Calculated properties

Formula & Space group & Case & experiment & Theory & Remark & Result \\
\hline
orthorhombic LiNb2O8V & Pmmn & - & - & PBE+U & - & lattice constant a 3.725 Å; lattice constant b 8.760 Å; lattice constant c 9.851 Å \\
monoclinic LuO4Ta & P21 & - & - & WC & doubtful: it includes the strain energy of another functional's geometry & formation energy -3.2 eV per atom \\
Sc2GaAlO6 & P-6m2 & -0.75% uniaxial strain along [1-100] & - & PBEsol & - & hole mass (harmonic mean over directions) 1.147 m_e; energy relative to the unstrained cell 0.406 meV/atom; uniaxial stress, positive in tension -1.646 GPa \\
tetragonal MoO6Re & P4/mmm & -2% (001) biaxial strain & - & PBE & - & density of states within about 0.2 eV of the Fermi level 0.153 states/eV per atom; energy relative to the unstrained cell 22.75 meV/atom; mean in-plane stress, positive in tension -14.12 GPa \\
tetragonal CoGeRuSi & P4mm & -1% (110) biaxial strain & - & PBEsol & - & lattice constant a 3.114 Å; lattice constant c 5.182 Å; density 8.619 g/cm³; mean distance to the nearest neighbour 2.349 Å; shortest distance from Co to its first shell of neighbours 2.314 Å; longest distance from Co to its first shell of neighbours 2.348 Å \\
monoclinic GeSi5 & C2/m & -4.5% [010] uniaxial strain, lateral dimensions fixed & - & LDA & - & uniaxial stress, positive in tension -9.146 GPa \\
tetragonal Cd3Se2SnTe2 & P4mm & under uniaxial strain of -0.8% in the [110] direction & - & rev-vdW-DF2 & - & density of states within about 0.2 eV of the Fermi level 0.270 states/eV per atom; energy relative to the unstrained cell 0.539 meV/atom; uniaxial stress, positive in tension -0.713 GPa \\
trigonal AlAs2In & P-3m1 & fixed GaAlAs2 cell & - & PBEsol+D3(BJ) & - & density of states within about 0.2 eV of the Fermi level 0.296 states/eV per atom; mean Fermi velocity 6.866 10⁵ m/s \\
rhombohedral AlIn4N5 & R3m & - & - & LDA & - & volume 14 Å³ per atom \\
KScHf2O6 & Amm2 & - & - & PBE & - & volume 14 Å³ per atom \\
wurtzite GaAs & P63mc & - & GaAs (F-43m): band gap 1.43 eV (bulk) & PBEsol & - & calculated smallest direct gap 0.436 eV \\
F6SnZr & - & 2D sheet & - & PBE & - & ionization energy 7.0 eV \\